- Sr2ZnPBi in P21/m, (010) surface, 8.9 Å film: r²SCAN surface energy 0.78 J/m²